Relaxed structures from a DFT study of interstitial H near the interface of Si3N4 on Si(111)

They can include metastable forms and reference structures, such as a clean host or a free molecule. Learned potentials proposed many of the starting structures, and made any amorphous part.

A periodic cell (H51N166Si344, charge -1), relaxed in HSE06:
561
Lattice="11.5491 13.3358 0 -11.5491 13.3358 0 -0.9832 0.6514 26.3475" pbc="T T T"
Si 1.613 3.389 0.496
Si -4.109 6.507 0.456
Si -0.404 6.685 0.469
Si 1.613 16.723 0.498
Si -4.112 19.838 0.457
Si -0.4 20.019 0.468
Si 3.612 6.922 0.568
Si 3.616 20.258 0.569
Si -5.855 10.204 0.717
Si 1.779 10.184 0.656
Si 5.688 10.202 0.716
Si -0.322 13.645 0.731
Si 11.228 13.649 0.727
Si -6.262 16.934 0.709
Si 5.286 16.938 0.707
Si 1.785 23.517 0.655
Si -8.054 13.523 0.772
Si 3.494 13.524 0.771
Si -2.223 10.232 0.94
Si -2.225 23.569 0.93
Si -2.198 3.386 0.992
Si -2.199 16.718 0.996
Si 7.49 13.52 1.148
Si 1.644 5.687 1.189
Si -4.059 13.516 1.152
Si 1.649 19.022 1.188
Si -0.225 8.994 1.281
Si -0.228 22.333 1.264
Si -4.07 8.848 1.403
Si 7.479 8.85 1.394
Si -7.86 9.1 1.455
Si 3.684 9.1 1.454
Si -9.97 12.397 1.492
Si -6.083 12.404 1.549
Si 1.584 12.4 1.495
Si 5.47 12.403 1.549
Si -6.101 19.098 1.528
Si 5.453 19.1 1.528
Si -2.216 5.66 1.593
Si -8.059 15.721 1.571
Si 3.493 15.722 1.571
Si -4.28 15.81 1.611
Si 7.27 15.813 1.607
Si -2.215 18.998 1.593
Si -0.219 2.412 1.716
Si -0.219 15.745 1.719
Si -2.112 12.422 1.812
Si 9.437 12.423 1.798
Si 1.67 5.693 3.672
Si -0.221 9.021 3.732
Si 1.675 19.03 3.671
Si -0.221 22.351 3.719
Si -4.096 8.987 3.806
Si 7.452 8.982 3.796
Si 3.637 9.057 3.816
Si 3.64 22.393 3.818
Si -2.192 5.745 3.931
Si -9.915 12.397 3.864
Si -6.052 12.406 3.888
Si 1.625 12.392 3.864
Si 5.488 12.41 3.89
Si -7.988 15.728 3.916
Si 3.559 15.728 3.916
Si -4.16 15.758 3.949
Si 7.39 15.762 3.946
Si -2.193 19.049 3.932
Si -6.036 19.088 3.891
Si 5.519 19.087 3.892
Si -0.24 2.388 4.026
Si -0.238 15.72 4.029
Si -2.119 12.392 4.096
Si 9.43 12.394 4.079
Si 1.695 7.908 4.536
Si 1.699 21.245 4.537
Si -0.237 4.636 4.649
Si 3.568 4.624 4.634
Si -4.112 11.246 4.615
Si -7.971 11.278 4.609
Si 3.573 11.278 4.609
Si 7.428 11.251 4.598
Si 3.576 17.959 4.634
Si -2.146 21.287 4.621
Si -6.019 7.959 4.678
Si -2.147 7.988 4.659
Si 5.526 7.96 4.678
Si -0.222 11.209 4.704
Si -9.874 14.595 4.744
Si -6.062 14.622 4.707
Si -2.212 14.644 4.748
Si 1.678 14.591 4.742
Si 5.49 14.626 4.708
Si 9.336 14.644 4.747
Si -4.129 17.965 4.715
Si -0.225 17.968 4.654
Si 7.433 17.97 4.709
Si -0.213 24.548 4.684
H -2.167 10.124 5.659
Si 1.683 7.913 6.933
Si 1.696 21.246 6.932
Si -0.247 4.595 7.016
Si -2.171 7.864 7.012
Si -6.023 7.961 7.033
Si 5.514 7.957 7.031
Si -7.965 11.272 6.954
Si -4.183 11.313 6.981
Si -0.185 11.309 7.034
Si 3.598 11.272 6.953
Si 7.416 11.278 6.973
Si -7.964 17.945 7.022
Si -0.256 17.945 7.021
Si 3.592 17.945 7.022
Si -2.169 21.277 6.985
Si -0.236 24.606 7.024
Si -9.866 14.602 7.089
Si -6.041 14.636 7.058
Si -2.211 14.616 7.099
Si 1.682 14.621 7.088
Si 5.507 14.618 7.059
Si 9.339 14.62 7.095
Si 7.435 17.94 7.054
Si -4.106 17.954 7.059
Si -2.191 10.166 7.405
Si 1.705 10.149 7.726
Si -2.196 23.512 7.711
Si 1.686 23.48 7.716
Si 1.66 3.502 7.849
Si -4.12 6.814 7.811
Si -0.225 6.799 7.776
Si 3.597 6.817 7.802
Si -6.063 10.193 7.809
Si 5.505 10.188 7.797
Si -11.81 13.513 7.84
Si -7.934 13.467 7.797
Si 3.607 13.467 7.797
Si 1.662 16.856 7.849
Si -4.111 20.179 7.791
Si -0.232 20.163 7.759
Si 3.613 20.153 7.801
Si -2.188 3.499 7.863
Si -4.155 13.505 7.879
Si -0.247 13.532 7.855
Si 7.408 13.489 7.863
Si -2.188 16.832 7.865
Si 5.528 16.84 7.859
Si -6.023 16.857 7.86
Si -2.208 10.191 9.858
Si 1.677 10.172 10.047
Si -2.201 23.515 10.034
Si 1.688 23.514 10.04
Si -0.231 6.827 10.117
Si -7.918 13.463 10.131
Si 3.624 13.463 10.131
Si -4.134 20.165 10.141
Si -0.234 20.153 10.107
Si -2.204 3.48 10.241
Si 1.645 3.521 10.227
Si -4.139 6.837 10.153
Si 3.622 6.787 10.172
Si -6.05 10.183 10.169
Si 5.491 10.188 10.162
Si -11.805 13.551 10.211
Si -0.266 13.551 10.221
Si -5.982 16.847 10.248
Si -2.204 16.812 10.244
Si 5.566 16.849 10.248
Si 1.643 16.854 10.228
Si 3.625 20.122 10.172
Si -4.142 13.484 10.268
Si 7.398 13.483 10.258
Si -0.295 9.101 10.683
Si -0.253 22.414 10.714
Si -7.989 9.025 10.838
Si 3.553 9.026 10.838
Si -4.068 9.089 10.806
Si -7.939 15.696 10.834
Si 3.611 15.695 10.833
Si -4.106 22.402 10.836
Si -2.194 5.742 10.868
Si -2.177 12.329 10.855
Si -9.856 12.395 10.874
Si 1.688 12.393 10.873
Si 9.373 12.368 10.881
Si -2.193 19.074 10.87
Si 1.68 5.758 11.016
Si 1.683 19.091 11.011
Si -0.278 2.443 11.119
Si -6.073 12.362 11.109
Si 5.47 12.363 11.109
Si -0.279 15.777 11.125
Si -6.002 19.061 11.106
Si 5.549 19.063 11.114
Si -4.103 15.683 11.166
Si 7.446 15.685 11.16
Si -0.295 9.086 12.977
Si -0.287 22.417 13.002
Si 3.467 9.046 13.149
Si -4.153 9.087 13.128
Si -7.944 15.694 13.132
Si 3.603 15.694 13.131
Si -2.199 5.805 13.187
Si -2.173 12.342 13.181
Si 9.376 12.345 13.203
Si -9.882 12.454 13.211
Si 1.664 12.453 13.209
Si -2.198 19.139 13.19
Si -4.159 22.418 13.155
Si 3.468 22.382 13.15
Si 1.77 5.807 13.403
Si 1.769 19.142 13.4
Si -6.15 12.322 13.546
Si 5.394 12.323 13.546
Si -0.299 2.571 13.557
Si -4.081 15.642 13.64
Si 7.468 15.643 13.638
Si -0.301 15.906 13.56
Si -5.955 19.073 13.553
Si 5.592 19.076 13.557
Si -2.192 8.05 13.866
Si -0.208 11.254 13.88
Si -2.191 21.38 13.875
Si -0.202 24.592 13.887
Si -6.112 8.103 13.991
Si 5.428 8.095 13.999
Si -4.099 11.248 14.004
Si 7.444 11.251 14.011
Si -9.879 14.706 14.03
Si 1.668 14.704 14.03
Si 1.512 8.07 14.061
Si -7.905 17.822 14.09
Si 3.644 17.822 14.09
Si 1.522 21.401 14.073
Si -0.259 5.036 14.203
Si -8.161 11.124 14.17
Si 3.384 11.123 14.169
Si -0.258 18.368 14.205
Si -3.915 4.655 14.337
Si -2.019 14.392 14.288
Si 9.531 14.4 14.295
Si -6.228 14.553 14.338
Si 5.32 14.555 14.337
Si -3.915 17.988 14.338
H -3.917 11.054 15.475
H 7.626 11.057 15.482
N -1.881 8.222 15.587
N -6.156 8.724 15.61
N 5.383 8.708 15.619
N 0.141 11.223 15.621
N -1.878 21.555 15.594
N 0.145 24.56 15.626
N -9.584 14.789 15.737
N 1.965 14.786 15.737
N -8.009 17.218 15.694
N 3.537 17.217 15.694
N -0.553 5.874 15.817
N 1.025 8.436 15.784
N -8.551 10.455 15.812
N 2.996 10.455 15.812
H -4.437 15.47 15.801
H 7.112 15.469 15.8
N -0.551 19.209 15.818
N 1.029 21.769 15.794
N -1.71 13.579 15.853
N 9.84 13.58 15.856
N -3.455 4.795 16.031
H -2.184 9.117 15.955
N -3.455 18.133 16.032
H -2.183 22.45 15.962
N -6.761 14.574 16.07
N 4.788 14.575 16.068
H -5.384 8.409 16.191
H 6.146 8.381 16.205
Si -0.434 7.619 16.302
Si 1.322 10.108 16.312
Si -8.198 15.581 16.309
Si 3.349 15.58 16.308
Si -0.43 20.952 16.308
Si 1.326 23.444 16.317
H -10.012 14.125 16.383
H 1.537 14.121 16.383
Si -1.835 5.01 16.64
Si -7.245 9.578 16.623
Si 4.299 9.577 16.625
Si -1.834 18.346 16.641
H -0.292 3.19 16.677
Si -0.59 12.394 16.655
H -0.293 16.523 16.674
Si -0.588 25.732 16.66
N -4.378 15.573 16.812
N 7.172 15.571 16.811
N -1.264 3.396 16.866
N -1.264 16.732 16.867
Si -2.786 13.366 17.198
Si 8.763 13.366 17.199
N -4.506 13.012 17.274
N 7.043 13.011 17.274
Si -4.434 17.267 17.262
Si 7.114 17.266 17.261
Si -7.512 17.726 17.283
Si 4.036 17.725 17.282
Si -5.6 14.488 17.378
Si 5.948 14.487 17.377
H 3.238 7.628 17.513
H -3.365 7.897 17.535
N -5.907 17.938 17.511
N 5.641 17.935 17.509
H 3.242 20.963 17.508
H -3.365 21.233 17.538
H -8.033 12.42 17.576
H 3.515 12.418 17.574
H 2.012 5.435 17.673
N -6.328 10.572 17.681
N 5.22 10.571 17.681
N -1.883 11.911 17.666
N -10.902 13.053 17.73
N 0.646 13.051 17.726
H 2.011 18.771 17.671
N -1.883 25.246 17.667
N 3.666 8.506 17.791
N 3.672 21.84 17.786
N -8.282 16.21 17.892
N 3.266 16.209 17.891
N 2.95 5.528 18.042
N -0.708 8.161 18.038
N 0.992 10.4 18.016
Si -4.935 11.506 18.041
Si 6.613 11.505 18.041
N 2.949 18.863 18.041
N -0.707 21.496 18.042
N 0.993 23.737 18.02
N -1.986 5.82 18.154
H -11.249 13.88 18.208
H 0.298 13.877 18.204
N -1.984 19.155 18.155
Si -1.899 2.715 18.293
Si -1.899 16.05 18.293
Si -2.275 7.447 18.39
N -2.159 14.376 18.435
N 9.391 14.376 18.436
Si -2.274 20.782 18.393
N -3.698 10.363 18.531
N 7.851 10.362 18.532
N -8.33 12.154 18.508
N 3.219 12.153 18.506
N -3.369 3.612 18.643
N -3.368 16.949 18.644
Si -9.995 11.934 18.708
Si 1.553 11.933 18.705
H -1.515 5.376 18.933
H -1.51 18.712 18.933
Si 0.088 9.34 19.033
N -6.412 14.768 19.017
N 5.136 14.768 19.016
Si 0.088 22.676 19.036
Si -2.305 11.217 19.138
Si -2.306 24.552 19.14
H 0.145 3.52 19.17
Si -7.096 11.155 19.177
Si 4.452 11.155 19.177
H 0.148 16.853 19.169
Si -7.107 8.383 19.298
Si 4.441 8.383 19.3
N -0.595 2.89 19.442
N -5.417 8.113 19.376
N -0.594 16.225 19.442
N -5.417 21.449 19.377
N -5.663 12.064 19.485
N 5.886 12.063 19.485
H -4.216 14.419 19.541
H 7.332 14.418 19.539
Si -7.777 15.894 19.453
Si 3.771 15.894 19.453
Si -4.201 9.253 19.677
Si -4.201 22.589 19.678
Si 3.087 5.577 19.751
Si 3.086 18.913 19.75
Si -2.859 14.004 19.942
Si 8.69 14.004 19.943
H -9.902 15.082 19.926
H 1.648 15.075 19.926
N -3.07 7.782 19.991
N -1.202 10.157 20.003
N -3.071 21.117 19.994
N -1.202 23.493 20.005
N 3.71 20.465 20.148
Si -3.753 4.175 20.177
N 3.711 7.128 20.15
Si -5.964 13.581 20.17
Si 5.584 13.581 20.169
Si -3.752 17.51 20.178
N -4.934 5.415 20.296
N 1.185 8.999 20.349
N -7.424 9.813 20.263
N 4.126 9.814 20.265
N -2.956 12.329 20.313
N 8.594 12.329 20.315
N -7.476 17.498 20.275
N 4.073 17.498 20.274
N -4.933 18.75 20.298
N -10.039 11.964 20.442
N 1.51 11.963 20.44
N 1.184 22.335 20.351
N 1.535 6.106 20.54
Si -4.713 7.015 20.474
N -9.097 15.319 20.498
N 2.45 15.321 20.497
N 1.535 19.441 20.541
Si -4.713 20.351 20.476
Si 2.206 7.689 20.831
H -2.464 7.888 20.81
Si 2.206 21.025 20.831
H -2.465 21.223 20.813
N -2.261 4.523 20.936
N -2.26 17.858 20.937
Si -1.174 3.155 21.015
Si -1.173 16.49 21.014
N -4.344 9.934 21.213
N 7.206 9.934 21.214
N -2.376 15.15 21.156
N 9.172 15.15 21.156
N -4.771 16.572 21.233
N 6.777 16.572 21.232
Si -6.034 17.749 21.227
Si 5.514 17.75 21.226
N -7.174 12.957 21.266
N 4.375 12.957 21.264
Si 1.362 10.484 21.368
Si 1.363 23.82 21.369
Si -8.778 12.511 21.617
Si 2.77 12.512 21.615
N -4.974 13.988 21.565
N 6.575 13.987 21.564
Si -3.807 11.545 21.71
Si 7.742 11.546 21.711
N 0.338 3.915 21.79
Si -1.334 10.099 21.781
N 0.337 17.25 21.792
Si -1.334 23.436 21.783
Si 0.669 5.574 21.907
Si 0.669 18.909 21.908
Si -7.78 9.648 22.03
Si 3.768 9.649 22.031
Si -3.934 15.295 21.973
Si 7.614 15.295 21.972
N -5.011 7.353 22.146
N -5.012 20.69 22.148
Si -9.463 15.298 22.211
Si 2.084 15.3 22.21
N -8.806 10.935 22.332
N 2.742 10.936 22.331
N 2.724 8.265 22.377
N 2.724 21.6 22.377
Si -2.112 5.037 22.526
N -0.834 6.205 22.527
Si -4.943 8.977 22.543
N 0.15 10.435 22.515
Si -2.111 18.372 22.527
N -0.834 19.541 22.528
Si -4.944 22.313 22.544
N 0.15 23.771 22.517
N -2.426 11.165 22.595
Si -6.055 13.139 22.57
Si 5.493 13.139 22.569
N -2.426 24.501 22.597
N -1.935 8.697 22.753
N -9.114 13.679 22.768
N 2.434 13.68 22.766
N -1.935 22.033 22.756
N -6.348 18.32 22.875
N 5.2 18.321 22.873
N -5.015 11.89 23
N 6.534 11.89 23.001
H 2.607 5.485 23.116
N -6.467 9.553 23.059
N 5.081 9.554 23.059
H 2.605 18.819 23.119
N -10.937 15.26 23.191
N 0.612 15.26 23.193
N -3.481 5.511 23.325
N 1.688 5.887 23.286
N -8.206 16.03 23.254
N 3.342 16.031 23.252
N -3.481 18.847 23.325
N 1.687 19.223 23.288
N -1.594 3.604 23.393
Si -5.079 6.111 23.393
N -1.594 16.941 23.398
Si -5.079 19.446 23.393
Si 0.105 3.525 23.49
Si 0.104 16.86 23.493
Si -1.065 7.476 23.655
N -3.732 15.237 23.67
N 7.817 15.236 23.668
Si -1.064 20.811 23.655
Si 1.972 7.546 23.776
Si -2.642 9.921 23.785
Si 1.973 20.881 23.777
Si -2.643 23.257 23.787
N -6.579 13.907 24.012
N 4.97 13.908 24.01
Si -8.244 14.414 24.03
Si 3.305 14.416 24.028
Si -7.142 17.187 24.008
Si 4.406 17.188 24.006
N 0.426 8.209 24.132
N -4.26 9.535 24.073
Si -5.601 10.655 24.067
Si 5.948 10.656 24.067
N 0.426 21.545 24.134
N -4.261 22.871 24.075
Si 0.187 9.944 24.176
Si 0.188 23.28 24.176
Si -2.417 2.667 24.585
Si -5.184 14.859 24.565
Si 6.364 14.86 24.562
Si -2.417 16.002 24.589
N -1.381 10.156 24.903
Si -10.953 15.052 24.9
Si 0.597 15.05 24.902
N -5.939 16.316 24.882
N 5.61 16.317 24.88
N -1.379 23.497 24.906
Si -3.186 5.702 25.009
H 3.897 7.985 24.967
H -9.527 11.19 24.965
H 2.017 11.195 24.966
Si -3.185 19.037 25.008
H 3.898 21.321 24.967
N -1.86 6.874 25.133
N -1.859 20.209 25.134
N 0.635 3.492 25.162
N -4.807 6.451 25.153
N 2.962 7.651 25.172
H -6.595 12.249 25.221
H 4.955 12.25 25.222
N 0.636 16.827 25.164
H -5.257 16.988 25.228
H 6.292 16.99 25.225
N -4.806 19.786 25.155
N 2.963 20.987 25.172
N -1.189 1.471 25.349
N 1.126 10.828 25.268
H -1.423 11.069 25.336
H -8.162 18.904 25.324
H 3.391 18.907 25.322
N 1.129 24.163 25.268
H -1.418 24.419 25.32
N -6.481 11.248 25.379
N 5.069 11.249 25.38
N -9.381 14.332 25.383
N 2.171 14.333 25.382
N -1.189 14.808 25.351
N -7.659 18.028 25.396
N 3.889 18.029 25.394
N -2.998 4.033 25.591
H -3.874 13.322 25.615
H 7.668 13.319 25.609
N -2.998 17.37 25.595
H -3.395 11.264 25.847
H 8.149 11.267 25.838
N -4.472 14.098 25.868
N 7.074 14.096 25.864
